First-principles data

## Ba3In2Bi4 in C2/m, monoclinic, (010) face, 7.4 Å thin film
HSE06 results
remark: doubtful: this k-mesh is coarse for a metal
E_vac − E_CBM: 3.02 eV

## Pt3Ni4 in Immm, orthorhombic
PBEsol results
magnetic moment per atom: 0.55 μB/atom